According to r²SCAN+D4, orthorhombic AlPS4 in P222, orthorhombic has a net moment of 0.00 μB per atom.

At the r²SCAN+rVV10 level, tetragonal strontium aluminum telluride (SrAl2Te4) in I422, tetragonal shows a mean electron mass of 0.31 electron masses.

According to r2SCAN, rhombohedral lithium platinum antimonide (Li3Pt2Sb2) in R-3m, rhombohedral (treated as non-magnetic) has a density of 8.86 g/cm³, a cohesive energy of 3.74 eV/atom and a states at Fermi level of 0.158 per eV per atom.

At the RPBE against the same mixture level, tetragonal tantalum beryllium boride (TaBe2B2) in I4/mmm, tetragonal (compare: mixture) shows an energy in RPBE above the mixture of its competing phases of 40 meV per atom.

According to HSE06, chalcopyrite ZnGeAs2 in I-42d has a calculated least direct gap of 0.98 eV, a density of 5.25 g/cm³ and an energy above competing phases of -55 meV/atom. Experiment gives ZnGeAs2 (I-42d) a band gap of 1.15 eV (chalcopyrite, at Γ) and a density of 5.32 g/cm³ (chalcopyrite).

At the r2SCAN level, TbBiNb2O8 in C2 shows an electronic permittivity of 5.28, a lowest optical vibration at Γ of 86 cm⁻¹, a highest vibration at Γ, with the longitudinal shift of 821 cm⁻¹ and a mean frequency of the polar vibrations of 128 cm⁻¹.

According to r²SCAN+rVV10, tetragonal Zn2NCl in I-42d, tetragonal has a net moment of 0.00 μB per atom.

According to r²SCAN+rVV10, trigonal niobium carbide (Nb6C7) in P-3m1, trigonal has a volume of 11.3 Å³ per atom.

According to r²SCAN+rVV10, tetragonal ZnCdSi2As4 in I-4, tetragonal has a density of 4.94 g/cm³, an energy above competing phases of 11 meV/atom and a cohesive energy of 3.33 eV/atom.

At the HSE06 level, K3NaF4 in Pm-3m shows a calculated band gap of 7.86 eV.

According to r²SCAN+rVV10, trigonal palladium sulfide (Pd6S) in P-31c, trigonal has a highest plasma frequency of any direction of 3.56 eV and a difference between the highest and the lowest plasma frequency of 0.44 eV.

At the r²SCAN+rVV10 level, LiAcSb2Se in P4/nmm shows a volume of 26.6 Å³ per atom.